First-principles data

At the DFT (r2SCAN) level, AsLiSe2 (R-3m, rhombohedral) shows a m_e* of 0.18 m_0.
At the DFT (PBE) level, Cs4HFBr2 (Cmmm) (-3.6% biaxial strain in the (010) plane, other dimensions held) shows a m_e* of 0.69 m_0.
At the DFT (r2SCAN) level, BeHg3Se6Zn2 (Cm, monoclinic) (fixed BeHg3Zn2S6 cell) (remark: doubtful: a control may not isolate what it is meant to, or may not be quite as described) shows a m_e* of 0.11 m_0.
According to DFT (PBE), BaGa4SrTe8 (C2, monoclinic) (remark: doubtful: the gap is so narrow that the bands may be inverted) has a m_e* of 0.20 m_0.